First-principles data

We ran r²SCAN on CaCo2Si2 (I4/mmm) and found that its atomic volume is 14.8 A^3/atom.
When the MAB phase AlB2Mo2(010) surface is calculated with r2SCAN+rVV10, the work function is 4.28 eV.
When the (01-11) surface plane of scandium oxide (Sc2O3) (P-3m1) is calculated with HSE06, with the vacuum from r2SCAN, the HSE06 ionisation potential (IP) is 6.76 eV and the HSE06 electron affinity is 1.60 eV.
When a crystal of SnS with sodium doping of 10^18.7 per cm³, thermally annealed at 250 °C following 370 °C growth at anion share 1 under hydrogen at 10^0 bar is calculated with VASP (PBEsol with hybrid band edges) (remark: hydrogen from H2 or its compound with the anion, whichever gives it the lower chemical potential), the log₁₀(p/cm⁻³) is 18.87, the acceptor level above the valence band maximum is 0.00140 eV, the log₁₀ of the solubility C_sol in cm⁻³ is 19.92 and the thermodynamic supersaturation is -0.319 eV.
When Pb2PdF6 (C2/m) is calculated with HSE06, the calculated VBM–CBM gap is 3.68 eV.
We ran r²SCAN on gadolinium oxyselenide (Gd2O2Se) (P-3m1) and found that its heat of formation is -3.34 eV per atom.
When F6HgZn2 (Pbcn) is calculated with HSE06, the calculated VBM–CBM gap is 4.31 eV.
When thallium cadmium chloride (TlCdCl3) (Cmcm) is calculated with r2SCAN+rVV10, the heat of formation is -1.37 eV per atom.
When GaAs containing 10^18.2 Be atoms/cm³, grown at 600 °C and anion richness 0.35 (0 = anion-poor, 1 = anion-rich) is calculated with HSE (33% exact exchange) defect energies in mass action (remark: an upper limit), the log10 of the compensating charge concentration in cm⁻³ is 12.
We ran r²SCAN on CuLi3S4Si (Pnma) and found that its magnetic moment is 0.00 Bohr magnetons per atom.
When NpSbO (P4/nmm) (face: (0 0 1)) is calculated with r2SCAN, with faces that PET-OMat relaxed and DFT didn't, the formation energy of a 5 nm nanoparticle (slabs relaxed with an MLIP only) is -2.097 eV per atom.
We ran PBE on TiN on 1.8 nm HfO2 and 0.4 nm SiO2, cap plane with 1 Sc, oxygen plane with 3 N, contact plane with 4 Ru and found that its work of separation per unit area is 5.77 J/m2.
We ran r²SCAN on gamma-lithium metaborate and found that its high-frequency relative permittivity used in polaron modelling is 2.81, its static relative permittivity ε_s entering the polaron model is 7.7 and its mean LO-phonon energy E_LO is 118 meV.
When the LiSb2Te3Th4(0001) surface (P-3m1) is calculated with r2SCAN+rVV10, the work function is 2.63 eV.
When SrNb2O3(PO4)2 (Cm) is calculated with r²SCAN, the magnetic moment is 0.00 Bohr magnetons per atom.
We ran PBE on rock-salt zirconium monophosphide and found that its magnetic moment is 0.00 Bohr magnetons per atom.
We ran r2SCAN+rVV10 on the (001) surface of BaCaSb (I4/mmm) and found that its work function is 1.69 eV.
When Cu2KS2 (I4/mmm) is calculated with PBE, the density ρ is 3.88 g cm⁻³, the formation energy ΔE_cp relative to the most competing phases is -12 meV atom⁻¹, the cohesion energy is 3.38 eV per atom and the density of states at the Fermi energy is 0.63 per eV per atom.
We ran r2SCAN+rVV10 on PbPt2 (I4/mmm) and found that its heat of formation is -0.04 eV per atom.
When Au/BeTe(3 ML)/GaAs(110) is calculated with our DFT code (PBE), the energy barrier for electrons is 1.31 eV, the log₁₀(midgap DOS) is 13.38 per eV and cm² and the work of separation per unit area is 1.09 J/m2.
When magnesium-doped GaN containing 30 mol% AlN, with a dopant concentration of 10^16.8 cm⁻³, grown at 1000 °C and anion share 1 is calculated with VASP (PBEsol with hybrid band edges), the acceptor level above the valence band maximum is 0.736 eV.
We ran r²SCAN on CeNiGa2 (Cmcm) (remark: the magnetic order is undecided) and found that its maximum local moment m_max is 0.94 μB, its net magnetization is 0.16 T, its magnitude of the spin polarisation of the Fermi-level density of states is 43 % and its energy gain of the FM state over the most stable alternative spin configuration is 1 meV per magnetic atom.
When AcGdLa2O6 (Pm) (U: 5, valence: 3) is calculated with r2SCAN+U, with Gd³⁺ and U = 5 eV, the energy position of the topmost occupied 4f state from r²SCAN+U is -5.0 eV and the position of the lowest unoccupied 4f level (r2SCAN+U) is 6.8 eV.
We ran r2SCAN+rVV10 on Li2SnCl6 (P-31m) and found that its heat of formation is -1.65 eV per atom.